{"formula": "tetragonal barium tungstate", "case": "W-site Ag, 1 in 4", "xc": "mBEEF", "total spin moment per cell [μB]": 3, "largest on-site spin moment [μB]": 0.639}
{"formula": "Ca2Pd4InSn", "case": "film, in (10-10) orientation,, about 8 Å thick, with Eu for the outermost Ca", "xc": "PBEsol", "average nearest-neighbor distance ⟨dNN⟩ [Å]": 2.723, "distance between the outermost atomic planes [Å]": 6.370, "distance from a substituent to the closest unsubstituted atom of the slab [Å]": 2.921}
{"formula": "Sr2InRh3Sn4", "sg": "P-4m2", "case": "neutral In-on-Sn antisite (site 2 of 3), 30-atom cell, from the pure elements", "xc": "OFR2", "remark": "doubtful: it includes the strain energy of another functional's geometry", "ΔEf [eV]": 0.29}
{"formula": "Ti3VCo4", "sg": "P4/mmm", "xc": "r2SCAN", "D(E) averaged from about 0.2 eV below to about 0.2 eV above EF [states/eV per atom]": 0.529, "spin polarization P close to the Fermi level [%]": 64.75, "largest on-site spin moment [μB]": 1.459}
{"formula": "In5AlAs6", "sg": "C2", "case": "Al-site Zn, 1 in 4", "xc": "r2SCAN+D3(BJ)", "remark": "doubtful: it includes the strain energy of another functional's geometry", "energy of substitution [eV]": 1.15}
{"formula": "HfZrTi2N4", "sg": "P4/mmm", "case": "neutral Hf vacancy, 32-atom cell", "xc": "HSE06", "D(E) averaged from about 0.4 eV below to about 0.4 eV above EF [states/eV per atom]": 0.268}
{"formula": "Y2Pt9Sb", "sg": "P4/mmm", "case": "Lu substituting for Y, 1 in 4", "xc": "AM05", "remark": "doubtful: it includes the strain energy of another functional's geometry", "energy of substitution [eV]": -0.20}
{"formula": "Ta2GaC MAX phase", "case": "Ta-site Cr, 1 in 16", "xc": "LDA", "D(E) averaged from about 0.4 eV below to about 0.4 eV above EF [states/eV per atom]": 0.401}
{"formula": "Mn2Pd4SnSb", "sg": "R-3m", "xc": "r2SCAN+rVV10", "D(E) averaged from about 0.4 eV below to about 0.4 eV above EF [states/eV per atom]": 0.385, "spin polarization P close to the Fermi level [%]": -7.10, "largest on-site spin moment [μB]": 4.290}
{"formula": "W6CoNi3Al6", "sg": "P-6", "xc": "r2SCAN", "D(E) averaged from about 0.4 eV below to about 0.4 eV above EF [states/eV per atom]": 0.774}
{"formula": "CuIrS2", "case": "(11-20) film, about 14 Å thick (on the ordered crystal's own axes), with Rh for the outermost Ir", "xc": "r2SCAN", "theoretical E_gap [eV]": 0.40}
{"formula": "HfPd4In3", "sg": "I4/mmm", "xc": "HSE06", "remark": "doubtful: the k-mesh, or the interpolation on it, may be too coarse", "D(E) averaged from about 0.4 eV below to about 0.4 eV above EF [states/eV per atom]": 0.252}
{"formula": "Nb7B6S", "sg": "C2", "case": "middle pair", "xc": "r2SCAN", "remark": "doubtful", "pair interaction energy E_int (negative values indicate attraction) [eV]": 0.335}
{"formula": "Ba5Ge2Bi", "sg": "Fmmm", "xc": "HISS", "D(E) averaged from about 0.4 eV below to about 0.4 eV above EF [states/eV per atom]": 0.342}
{"formula": "GaGeSe", "sg": "R-3m", "case": "sheet, 2 layers", "xc": "r2SCAN+rVV10", "EA [eV]": 4.33}
{"formula": "ordered Hg0.375Zn0.625S0.75Se0.25", "sg": "P3m1", "case": "neutral vacancy on the Se sublattice (site 1 of 2), 48-atom cell", "xc": "LDA", "theoretical widest band gap in the vicinity of the Fermi level [eV]": 0.205, "theoretical highest occupied to lowest unoccupied eigenvalue gap [eV]": 0.205}
{"formula": "W2Pt6CuAg3", "sg": "I4mm", "xc": "LDA", "remark": "doubtful: it includes the strain energy of another functional's geometry", "energy relative to the composition-weighted average of WPt3Cu2 and WPt3Ag2 in their P4/mmm forms [meV per atom]": 16.13}
{"formula": "MnAu2Ga", "sg": "Fm-3m", "case": "neutral Mn on the Au site, 32-atom cell", "xc": "r2SCAN", "mean radial displacement of the defect's first coordination shell (positive outward) [Å]": 0.080, "maximum atomic displacement in the host lattice [Å]": 0.200}
{"formula": "Sr2La4Sn3O2", "sg": "I4/mmm", "case": "neutral H interstitial, 33-atom cell", "xc": "r2SCAN", "maximum atomic displacement in the host lattice [Å]": 0.140}
{"formula": "C40 chromium disilicide", "sg": "P6222", "case": "Si-site Mg, 1 in 18", "xc": "r2SCAN", "cell parameter a [Å]": 4.415, "length of lattice vector c [Å]": 6.306, "average nearest-neighbor distance at the 10-coordinate dopant site [Å]": 2.565, "relative change in mean atomic volume [%]": 2.065}
{"formula": "La4Ge3", "sg": "I-43d", "case": "neutral H interstitial defect, 28-atom cell, La-rich", "xc": "PBEsol", "ΔEf [eV]": -0.30}
{"formula": "TiTa5", "sg": "P21/m", "case": "Ti-site W, 1 in 4", "xc": "HSE06", "D(E) averaged from about 0.4 eV below to about 0.4 eV above EF [states/eV per atom]": 1.056}
{"formula": "AgCuF6", "sg": "R-3", "case": "Cu-site Zn, 1 in 4", "xc": "r2SCAN+rVV10", "total spin moment per cell [μB]": 1, "largest on-site spin moment [μB]": 1.073}
{"formula": "LaIrNi2", "sg": "R3m", "case": "Ir-site Fe, 1 in 8", "xc": "MACE-MPA-0 (machine-learned potential)", "energy of substitution [eV]": 1.00}